According to DFT (PBEsol), the Co-Fe-Ni compound Co₄Fe₃Ni (#187) (remark: doubtful: the cell and its end members may not have kept one structure) has a ΔH_mix relative to CoNi (P-6m2) and CoFe (P-6m2) of -1.971 meV/atom.